First-principles data

We ran DFT-HSE06 on orthorhombic Rb2P3 (No. 69) and found that its calculated largest energy gap near the Fermi level is 1.397 eV and its calculated HOMO-LUMO gap is 1.397 eV.
When zinc replacing indium in monoclinic Na5InS4 (No. 11) (1/4 substitution) is calculated with DD-r²SCANH, the calculated largest energy gap near the Fermi level is 2.778 eV, the cell spin magnetic moment is 1 μB and the largest local spin magnetic moment μ_spin is 0.278 μB.
When Mg7ZnO8 (P4/mmm) is calculated with AM05, the calculated largest energy gap near the Fermi level is 2.974 eV and the calculated HOMO-LUMO gap is 2.974 eV.
When zinc replacing lithium in hexagonal LiBa2CuP2 (No. 187) (1/4 substitution) is calculated with PBE0, the calculated largest energy gap near the Fermi level is 0.590 eV.
We ran DFT-r2SCAN on strontium replacing rubidium in cubic Rb2PdH6 (No. 225) (1/8 substitution) and found that its calculated largest energy gap near the Fermi level is 3.509 eV and its calculated HOMO-LUMO gap is 0.000 eV.
When a neutral Li-on-As antisite in Li2BaAs2 (I4/mmm) (45-atom cell) is calculated with HSEsol, the calculated largest energy gap near the Fermi level is 0.347 eV and the calculated HOMO-LUMO gap is 0.347 eV.
Experiment gives As2Te3 (C2/m) a band gap of 1.0 eV (298 K). We ran DFT-HSE06 on beta-arsenic telluride (No. 166) and found that its calculated largest energy gap near the Fermi level is 0.481 eV and its calculated HOMO-LUMO gap is 0.481 eV.
We ran DFT-r2SCAN on nitrogen replacing oxygen (4-fold site) in monoclinic mercury tungstate (HgWO4) (No. 15) (1/16 substitution) and found that its calculated largest energy gap near the Fermi level is 1.351 eV and its calculated HOMO-LUMO gap is 1.351 eV.
When bromine replacing oxygen (site 3 of 4) in orthorhombic La3AlO6 (No. 36) (1/24 substitution) is calculated with DFT-HSE06, the calculated largest energy gap near the Fermi level is 3.522 eV, the calculated HOMO-LUMO gap is 1.818 eV, the cell spin magnetic moment is 1 μB and the largest local spin magnetic moment μ_spin is 0.060 μB.
We ran DFT-HSE06 on AuAgF6 (P312) and found that its calculated largest energy gap near the Fermi level is 2.542 eV and its calculated HOMO-LUMO gap is 2.542 eV.
We ran GW (G0W0@PBE) on the neutral oxygen interstitial in monoclinic Sc2C3N6 (No. 12) (33-atom host supercell) and found that its calculated largest energy gap near the Fermi level is 3.543 eV and its calculated HOMO-LUMO gap is 3.543 eV.
We ran DFT (LDA) on a neutral Te vacancy (site 5 of 5) in Zn6SeTe5 (Cm) (36-atom cell) and found that its calculated largest energy gap near the Fermi level is 0.964 eV and its calculated HOMO-LUMO gap is 0.964 eV.
When trigonal CaMn2I6 (No. 162) is calculated with DD-PBE0, the calculated largest energy gap near the Fermi level is 3.879 eV, the calculated HOMO-LUMO gap is 3.879 eV and the largest local spin magnetic moment μ_spin is 4.531 μB.
When antimony replacing lead in cubic TiPdPb (No. 216) (1/8 substitution) is calculated with DFT-HSE06, the calculated largest energy gap near the Fermi level is 0.560 eV and the calculated HOMO-LUMO gap is 0.000 eV.
We ran DFT-HSE06 on the neutral oxygen vacancy (site 2 of 2) in tetragonal ordered Ba0.5Sr0.5WO4 (No. 119) (36-atom host supercell) and found that its calculated largest energy gap near the Fermi level is 3.146 eV and its calculated HOMO-LUMO gap is 3.146 eV.
We ran optB86b-vdW on phosphorus replacing tellurium (site 2 of 2) in orthorhombic ordered CaSe0.25Te0.75 (No. 65) (16.7% P-doped) and found that its calculated largest energy gap near the Fermi level is 1.377 eV and its calculated HOMO-LUMO gap is 0.000 eV.